Calculated properties

| Compound | System | Method | Remark | net growth per cycle (GPC) of Rh at 100 °C [atoms/nm²] |
|---|---|---|---|---|
| Rh thermal ALD on Rh(211) with an (EtCp)Rh(cod)–O3–H2 pulsing sequence | doses: 10 Pa for 2 s then 100 Pa for 10 s then 100 Pa for 10 s, with 5 s purges, cod: 1,5-cyclooctadiene | a mean-field microkinetic model on rev-vdW-DF2 (worse than guessing on published processes) | this model missed its lab check; every site acts as a step edge in the model; the precursor already loosens a ligand as it lands; the model has no sink for the precursor's carbon, so any that stays limits growth; saturation is unsure, as dense layers rebuild the surface; no growth of Rh; that may be false, as this functional puts deposition too far uphill | 0.0096 |